Calculations on ThFeCo3B in P6/mmm with r²SCAN yield a ΔE_f of -0.24 eV per atom.
With LDA, we obtain for Dy3TiBi5 in P63/mcm (compare: mixture) (remark: 4f levels left out) a LDA equilibrium volume of 25.38 Å³/atom and a LDA formation energy of -0.696 eV per atom.